Sr2TeF2 in No. 139, fluorine self-interstitial (F_i), in the growth that favours it most | r²SCAN with HSE06 band edges | energy of formation for net charge +1 with the electron chemical potential at the VBM 1.33 eV | energy of formation for net charge 0 with the electron chemical potential at the VBM 1.49 eV | energy of formation for net charge -1 with the electron chemical potential at the VBM 2.24 eV
cassiterite (SnO2), tin–oxygen divacancy (V_Sn–V_O) | HSE06 (remark: v_O–v_Sn(+2) can rearrange into a lower defect; the host may rearrange around v_O–v_Sn(+2); a lower state of v_O–v_Sn(+2) may be missing; v_O–v_Sn can rearrange into a lower defect; v_Sn(0) can rearrange into a lower defect; the host may rearrange around v_Sn(0); v_Sn can rearrange into a lower defect) | association energy (EF at the VBM, positive = bound) 2.17 eV